| compound | system | functional | remark | result |
|---|---|---|---|---|
| GaP:Sn (F-43m, [Sn] = 1.5×10²¹ cm⁻³, 6.25% of the Ga sublattice) | neutral dopants on a regular lattice, r2SCAN cell of the dopant-free crystal, SOC off | HSE06 on r²SCAN geometries | not checked against measurements | E_c(L) − E_CBM in the undoped host 0.238 eV; doping-induced shift of the L valley relative to the conduction band edge 0.036 eV; Γ-valley energy relative to the conduction band minimum in the undoped host 0.505 eV; doping-induced shift of the Γ valley relative to the conduction band edge 0.042 eV |
| Hg-doped GaAs (F-43m, 6.9×10²⁰ cm⁻³, 3.12% of Ga sites substituted) | neutral dopants on a regular lattice, r2SCAN cell of the dopant-free crystal, SOC off | r2SCAN | not checked against measurements | E_c(L) − E_CBM in the undoped host 0.409 eV; doping-induced shift of the L valley relative to the conduction band edge 0.017 eV |